compound & space group & observed & theory & remark & result \\
\hline
Bi$_2$NaSe$_6$U & R3 & - & r²SCAN+rVV10 & - & electrons per atom (filled shells, Bi 6s) 1.9; band centre from the valence band top (filled shells, Bi 6s) -10.20 eV; electrons per atom (filled shells, Bi 6p) 2.2; electrons per atom (filled shells, U 6d) 2.6; electrons per atom (filled shells, U 5f) 2.8; band centre from the valence band top (filled shells, U 5f) -0.74 eV \\
C$_4$H$_{12}$CaO$_{10}$ & P$\bar{1}$ & - & r²SCAN+rVV10 & - & field gradient Vzz (Ca) 1.02 ×10²¹ V/m²; field gradient's asymmetry (Ca) 0.79; quadrupole coupling size (Ca) 1.01 MHz; highest NQR line (Ca) 0.202 MHz \\
Ba$_4$NiO$_6$ & R$\bar{3}$c & - & HSE & - & theoretical least direct gap 2.51 eV; theoretical band gap with spin-orbit coupling 2.50 eV \\
TlMnGe2Br8 & P-1 & - & r²SCAN+U+rVV10 & - & hole mass (at 23° from [1−11]) 0.87 m_e; hole mass (at 13° from [11−1]) 1.1 m_e; hole mass (at 25° from [011]) 1.4 m_e \\
Co$_2$NbSb$_2$Y & Pmn2$_1$ & - & HSE & - & theoretical least direct gap 1.41 eV; theoretical band gap with spin-orbit coupling 1.33 eV; theoretical least direct gap with spin-orbit coupling 1.39 eV \\
AsBaFe$_2$N$_2$ & P2$_1$/m & - & r²SCAN & - & field gradient Vzz (Ba) -5.48 ×10²¹ V/m²; field gradient's asymmetry (Ba) 0.73; quadrupole coupling size (Ba) 31.3 MHz; highest NQR line (Ba) 17.0 MHz; field gradient Vzz (Fe) -4.99 ×10²¹ V/m²; field gradient's asymmetry (Fe) 0.12 \\
Br$_3$Cl$_3$NbRb & R3m & - & r²SCAN+rVV10 & - & energy above hull 33 meV/atom; cohesive energy 3.52 eV/atom; density 3.30 g/cm³ \\
Ge$_2$InSr$_2$ & P4/mbm & - & r²SCAN & - & states at the Fermi level 0.42 per eV per atom \\
C$_3$H$_5$N$_2$O$_4$PZn & P2$_1$/c & - & r²SCAN+rVV10 & - & field gradient Vzz (Zn) 2.71 ×10²¹ V/m²; field gradient's asymmetry (Zn) 0.57; quadrupole coupling size (Zn) 8.00 MHz; highest NQR line (Zn) 2.27 MHz; field gradient Vzz (P) 2.40 ×10²¹ V/m²; field gradient's asymmetry (P) 0.20 \\
AuTaZr & P4/nmm & - & r²SCAN & - & volume 19.2 Å³ per atom \\
Au$_2$RuSc$_3$ & P4/mmm & - & r²SCAN & - & states at the Fermi level 0.56 per eV per atom \\
bismuth selenide & C2/m & Bi2Se3 (R-3m): density = 7.27 g/cm³ (solid at its melting point) & r²SCAN+rVV10 & elastically unstable & density 7.56 g/cm³ \\
Na2Pb(CO3)2 & R-3 & - & r²SCAN & - & energy above hull 27 meV/atom; cohesive energy 5.06 eV/atom; density 4.34 g/cm³; formation energy with spin-orbit coupling -1.644 eV/atom \\
cesium tetrabromomanganate(II) & Pnma & - & r²SCAN+U+rVV10 & - & net magnetic moment 0.00 μB per atom \\
Ca2Ni4InGe3 & P-4m2 & - & r²SCAN & - & mean Bader charge (Ca) 1.41 e; mean Bader charge (Ni) -0.45 e; mean Bader charge (In) 0.18 e; mean Bader charge (Ge) -0.40 e \\
Ni$_9$Zn$_2$Zr & R$\bar{3}$m & - & r²SCAN & - & quadrupole coupling size (Zn) 0.561 MHz; highest NQR line (Zn) 0.168 MHz \\